Simulation summary

Formula; Case; Method; Remark; Electron-impact total ionization cross section (TICS) at 8 eV [Å²]; Electron-impact total ionization cross section (TICS) at 10 eV [Å²]; Electron-impact total ionization cross section (TICS) at 12 eV [Å²]; Electron-impact total ionization cross section (TICS) at 15 eV [Å²]; Electron-impact total ionization cross section (TICS) at 20 eV [Å²]; Electron-impact total ionization cross section (TICS) at 30 eV [Å²]
gaseous RhCp(py); name: (cyclopentadienyl)(pyridine)rhodium; binary-encounter-Bethe (BEB) theory on G0W0 levels//ωB97X-D3(BJ); not checked against measurements; 0.164; 1.35; 3.44; 7.21; 14.1; 23.9